MoSiC$_{2}$ (No. 156), +1.5% (11$\bar{2}$0) biaxial strain / DFT-LDA / DOS near E$_{F}$ (about ±0.4 eV): 0.439 states/eV per atom
CaCdCoAs$_{2}$ (No. 119) / GGA-PBEsol / DOS near E$_{F}$ (about ±0.4 eV): 0.831 states/eV per atom / largest atomic spin magnetic moment: 1.338 μB
W$_{2}$TeO$_{9}$ (No. 65), uniaxially strained by -3.6% along [100] / DFT-LDA (remark: doubtful: it includes the strain energy of another functional's geometry) / energy relative to the unstrained structure: 1.776 meV per atom
WMo (Cmmm), +0.5% uniaxial strain along [001] / MACE-MPA-0 (machine-learned potential) (remark: without LO-TO splitting) / highest phonon wavenumber at q = 0 (without LO–TO splitting): 227 cm⁻¹
AuCu3Sn4 (C2/m) / PET-OMAD-S (machine-learned potential) / Hill shear modulus: 30.64 GPa / modulus of elasticity (Hill average): 82.19 GPa / Poisson's ratio from the Hill-averaged bulk and shear moduli: 0.341 / longitudinal sound speed in the polycrystalline material: 3.705 km/s / polycrystalline transverse sound velocity: 1.818 km/s / Debye temperature from elastic constants: 226.6 K
NiAl$_{4}$O$_{7}$ (No. 63) / PBE+U / net magnetic moment μ: 0.2 μB per atom
Ti$_{2}$NbN$_{3}$ (No. 63) / MACE-MPA-0 (machine-learned potential) / B$_{0}$: 267 GPa
Sc$_{2}$GaAlO$_{6}$ (No. 187), uniaxially strained by -2.25% along [1$\bar{1}$00] / SCAN / effective mass of electrons: 0.58 m0
InAl$_{2}$Sb$_{3}$ (No. 156) / r²SCAN / computed direct band gap: 1.115 eV
ordered Sn$_{0.5}$Ge$_{0.25}$Si$_{0.25}$ (No. 115), +1% (001) biaxial strain / PBE+D3(BJ) / volume per atom: 29 A^3/atom
HfPtCl$_{6}$ (No. 149), at 3 GPa / PBE+D3(BJ) / lattice constant a: 5.932 angstrom / unit-cell edge length c: 5.540 angstrom / density: 5.766 g/cm^3 / average distance from each atom to its closest neighbor: 2.454 angstrom / average of the 6 shortest interatomic distances from the Pt site: 2.505 angstrom
CuPt-ordered Ga$_{0.5}$Al$_{0.5}$As (No. 160), at 0.5 GPa / GGA-PBE (remark: doubtful) / ε$_{s}$: 14
ordered AlAs$_{0.5}$P$_{0.5}$ (No. 160) / GGA-PBEsol / lowest Γ-point phonon frequency excluding acoustic modes (imaginary reported as negative): 85.50 cm⁻¹
NbP (No. 187) / optB88-vdW / volume per atom: 16 A^3/atom
wurtzite SiC / GGA-PBE / computed bandgap energy: 2.3 eV; vs lab value: band gap 3.3 eV (2H, 298 K, indirect, approximate)
Tl$_{2}$CO$_{3}$ (No. 12), +1.5% (010) biaxial strain / r²SCAN / volume per atom: 18 A^3/atom
RhCu (No. 51), uniaxially strained by -1.2% along [010] / GGA-PBE / volume per atom: 13 A^3/atom
HfZrSi$_{2}$O$_{8}$ (No. 38), at 1.5 GPa / HSE06@PBE / computed bandgap energy: 4.5 eV
Sr2TiNbO6 (P4/mmm), -2.4% biaxial strain in the (110) plane, other dimensions held / MACE-MPA-0 (machine-learned potential) / energy relative to the unstrained structure: 20.18 meV per atom / average in-plane normal stress (+ tensile, − compressive): -11.09 GPa
PbVCSn (No. 156) / GGA-PBEsol / formation energy per atom: 0.8 eV atom⁻¹
HgBr2, sheet / r²SCAN (remark: doubtful) / direction-averaged hole mass m$_{h}$ (harmonic mean): 1.135 m0
ZrTaNbVC$_{4}$ (No. 160), +2% (0001) biaxial strain / GGA-PBEsol / DOS(E$_{F}$): 0.457 states/eV per atom / energy relative to the unstrained structure: 15.31 meV per atom / average in-plane normal stress (+ tensile, − compressive): 10.86 GPa
ZrAl$_{2}$ (No. 191) / GGA-PBE / density: 4.430 g/cm^3 / average distance from each atom to its closest neighbor: 2.709 angstrom / lattice constant a: 4.425 angstrom / unit-cell edge length c: 3.209 angstrom / average of the 3 shortest interatomic distances from the Al site: 2.555 angstrom; vs lab value: ZrAl2 (C14, MgZn2 type Laves phase, P63/mmc): density 4.56 g/cm³ (calculated from X-ray cell)
Co$_{2}$Ag$_{3}$Cu$_{11}$ (No. 156), uniaxially strained by -2.4% along [0001] / GGA-PBEsol / DOS near E$_{F}$ (about ±0.4 eV): 0.480 states/eV per atom / spin polarization around the Fermi energy: -37.38 % / largest atomic spin magnetic moment: 1.618 μB